First-principles data

Crystal  Space group  Case  experimental value  Functional  Theoretical band gap [eV]
SiO2  P6222  +1.5% shear strain between [11-20] and [1-100]  unstrained SiO2 (phase not stated): band gap = 9.0 eV (indirect)  HSE06@PBE  7.37